Relaxed structures from a DFT study of the aqueous cleavage of the Si-O bond of Si(OH)3-OPO(OH)2 (a cluster model of phosphosilicate glass) by water (helped by H3PO4); 3 further explicit waters

They can include metastable forms and fragments. Learned potentials proposed many of the starting structures.

The products' complex (16 H, 15 O, 2 P and 1 Si atoms, singlet), relaxed in B3LYP-D4 in a continuum of water:
34
pbc="F F F"
O -1.413 -0.806 -1.715
P -1.131 -2.16 -0.996
O -2.164 -3.245 -1.489
O 0.249 -2.655 -1.544
O -1.225 -2.083 0.492
Si 1.995 0.685 -1.838
O 0.697 0.661 -2.811
O 3.312 1.182 -2.657
O 2.159 -0.866 -1.28
O -2.656 0.945 -0.461
O -0.34 1.626 0.933
P 0.009 0.846 2.269
O -1.355 0.794 3.032
O 0.44 -0.609 1.866
O 1.077 1.489 3.072
O 1.77 1.736 -0.615
O -3.139 -0.627 1.778
O 3.289 1.975 1.487
H -2.24 -3.358 -2.454
H 1.013 -2.009 -1.438
H -0.099 0.166 -2.514
H 3.643 0.648 -3.396
H 2.759 -1.06 -0.542
H -3.128 0.474 0.261
H -1.988 -0.076 -1.186
H -1.9 1.364 0.007
H -2.095 0.249 2.596
H -0.21 -1.158 1.323
H 0.428 1.7 0.284
H 2.447 1.852 0.129
H -2.577 -1.316 1.35
H -3.835 -1.091 2.269
H 3.638 2.868 1.633
H 2.571 1.858 2.155

The reactants' complex (16 H, 15 O, 2 P and 1 Si atoms, singlet), relaxed in B3LYP-D4 in a continuum of water:
34
pbc="F F F"
O -0.379 2.441 0.998
P -0.958 2.173 -0.422
O -2.411 1.841 -0.44
O -0.66 3.446 -1.266
O -0.128 0.99 -1.044
Si 1.296 0.16 -1.127
O 1.887 0.647 -2.57
O 0.885 -1.419 -1.14
O 2.324 0.555 0.048
O 2.053 -0.615 2.421
O -1.744 -1.865 -1.259
P -2.495 -1.694 0.111
O -3.426 -0.451 -0.01
O -3.493 -2.913 0.219
O -1.588 -1.7 1.291
O -0.483 0.474 2.573
O 0.916 -2.72 1.151
O 1.482 3.453 -2.673
H -0.441 1.636 1.666
H 0.221 3.477 -1.795
H 2.727 0.288 -2.895
H 1.038 -1.978 -0.321
H 2.269 0.155 0.96
H 2.782 -0.714 3.052
H 1.791 -1.522 2.131
H -0.753 -1.712 -1.253
H -2.984 0.462 -0.183
H -4.156 -2.992 -0.491
H 0.442 0.15 2.663
H -0.951 -0.265 2.116
H 0.998 -3.684 1.21
H -0.041 -2.504 1.286
H 2.232 3.885 -2.234
H 1.747 2.513 -2.773
